## tetragonal FeCa$_{4}$O$_{5}$ (space group I4/m), (110) slab, thickness t = 10.4 Å
TASK results
magnetic moment: 0.4 μB/atom

## Pd2NiF8 (space group C2/m), (100) surface, 4.5 Å film
WC results
remark: not the ground state; doubtful
magnetic moment: 0.1 μB/atom

## monoclinic Ni$_{8}$Ir$_{2}$Fe (space group C2/m), (110) slab, thickness t = 6.8 Å
hybrid DFT (HSE06) results
magnetic moment: 1.1 μB/atom

## hexagonal Fe$_{3}$As (space group P6$_{3}$/mmc), (10$\bar{1}$0) slab, thickness t = 8.7 Å
PBEsol+SOC results
magnetic moment: 1.7 μB/atom